formula; space group; system; functional; remark; result; experiment
AuAgI2; R3m; (11-20) surface plane, 9.1 Å thin film; PBE0@PBE; doubtful: the cells may differ in a second way, such as a distortion that only some of them made, so their differences needn't come from the stated change; conduction band minimum below the vacuum level 3.27 eV; -
B1 BaS; -; (110) surface plane, 9.1 Å thin film; PBEsol; -; conduction band minimum below the vacuum level 1.88 eV; BaS (cubic, Fm-3m): electron affinity = 0.84 eV (800 K)
GaAl5N5P; P3m1; Al-site Hg (site 2 of 5), site fraction 1/15; PBEsol; doubtful: it includes the strain energy of another functional's geometry; ΔE_sub 4.06 eV; -
rock-salt NbC; Fm-3m; -; PBEsol; -; "density of states within about 0.2 eV of the Fermi energy 0.371 states/eV per atom; mean Fermi speed 8.042 10⁵ m/s"; -
K5Ba2Sb3; I4/mmm; -; PET-MAD-S 1.6 (machine-learned potential); -; cell volume per atom 44.3 Å3/atom; -
SnF2; P41212; (001) surface, 10.6 Å film; SCAN; doubtful: it includes the strain energy of another functional's geometry; specific surface energy 0.15 J/m2; -
Hf2ZrS6; C2/m; sheet, layer count 1; PBEsol; doubtful: it includes the strain energy of another functional's geometry; ΔEf -1.58 eV atom⁻¹; -
NaLiH4O2Cl2; Cmcm; -; r2SCAN; doubtful; hole effective mass (harmonic mean over directions) 2.087 m_0; -
WMo2ReS8; Pmm2; neutral Mo vacancy defect (site 1 of 2), 24-atom cell, chemical potentials of the pure elements; PET-OMat-S (machine-learned potential); doubtful: it includes the strain energy of another functional's geometry; E_form 5.94 eV; -
FePt2Ni3; P4/mmm; -; PBEsol; doubtful; "isotropic shear modulus μ (Hill approximation) 95.27 GPa; Young's modulus E in the Hill approximation 252.1 GPa; elastic tensor component C11 402.7 GPa; elastic tensor component C12 135.7 GPa; elastic tensor component C13 194.8 GPa; elastic tensor component C33 288.0 GPa"; -
LiCa2Tl; Fm-3m; Ge substituting for Tl, 1 in 8; PBE; doubtful: it includes the strain energy of another functional's geometry; ΔE_sub -0.39 eV; -
ZrCuSiAs; P4/nmm; Zr-site Hf, site fraction 1/8; PBEsol; -; density of states within about 0.4 eV of the Fermi energy 0.190 states/eV per atom; -
Ti4Nb3Al9; P4/mmm; neutral Ti antisite on the Nb site (site 1 of 2), 32-atom cell, chemical potentials of the pure elements; PBE; doubtful: it includes the strain energy of another functional's geometry; E_form -0.31 eV; -
ordered Ge1.5Sn1.5N4; R-3m; -; r2SCAN; -; highest zone-center phonon frequency of the computed cell 817.9 cm^-1; -
Ga2AlB2P5; R3m; (11-20) surface plane, 3.6 Å thin film; PBE; -; IP 5.45 eV; -
ordered Ge0.25Si0.75; Cmcm; -; PBEsol; -; computed smallest direct gap 0.443 eV; -
ordered W0.5Mo0.5Al5; P312; neutral Al vacancy defect (site 5 of 5), 36-atom cell, chemical potentials of the pure elements; rSCAN; doubtful: it includes the strain energy of another functional's geometry; E_form 2.14 eV; -
bcc Fe; Im-3m; (111) surface plane, 4.0 Å thin film; PBE; -; net spin moment 2.69 μB/atom; -
ZrO2; Pca21; -; PBE; -; computed energy gap 3.86 eV; ZrO2 (phase not stated): band gap = 5.8 eV (indirect)
Ba2SrTi3O9; Amm2; Ba-site Cs (site 1 of 2), site fraction 1/4; PBEsol; -; "cell length a 3.915 Å; unit-cell edge length b 5.748 Å; lattice parameter c 17.20 Å; mean dopant–neighbour distance over the 12 closest atoms 2.921 Å; volumetric strain based on volume per atom 3.075 %"; -
SrSnO2; P21/m; (010) surface plane, 4.4 Å thin film; PBEsol; -; "mean NN distance 2.135 Å; extent of the slab's atomic coordinates along the surface normal 2.929 Å; minimum distance between any two atoms 2.029 Å"; -
Hf2ZrTi2N5; Imm2; -; LDA; -; ΔEf -2.39 eV atom⁻¹; -
Pt2GeCO2; Pc; -; PBE; doubtful; hole effective mass (harmonic mean over directions) 0.637 m_0; -
In6Te3Se2S; Cm; -; SevenNet-l3i5+D3(BJ) (machine-learned potential); -; B0 21 GPa; -
Cu2GaAlO4; C2/m; (010) surface plane, 5.9 Å thin film; MACE-MPA-0 (machine-learned potential); -; specific surface energy 0.97 J/m2; -
Na3As-type Na3Sb; -; (0001) surface plane, 14.2 Å thin film; WC; doubtful: it includes the strain energy of another functional's geometry; specific surface energy 0.28 J/m2; -
HfZrTiSe6; Cm; sheet, layer count 1; LDA; doubtful: it includes the strain energy of another functional's geometry; ΔEf -1.23 eV atom⁻¹; -
rock-salt NaF; Fm-3m; -; r2SCAN; -; "orientationally averaged electronic relative permittivity εr,∞ 1.816; static refractive index n(0) averaged over directions 1.347; extraordinary minus ordinary refractive index 0.000"; electronic permittivity = 1.7 (table mostly at 300 K), refractive index = 1.327 (villiaumite, at 589 nm)
L12 Ni3Fe; Pm-3m; (111) surface, 4.1 Å film; vdW-DF-cx; doubtful: it includes the strain energy of another functional's geometry; specific surface energy 2.76 J/m2; -
greenockite (CdS); -; (11-20) surface plane, 6.3 Å thin film; HSE06@PBE; -; computed energy gap 2.86 eV; bulk CdS (P63mc): band gap = 2.45 eV (298 K)
Na4ZnCdS4; I222; (001) surface, 21.8 Å film; HSE06@PBE; -; IP 5.55 eV; -
ordered Sn0.75Si0.25O2; C2; -; HSE06@PBE; -; computed energy gap 3.09 eV; -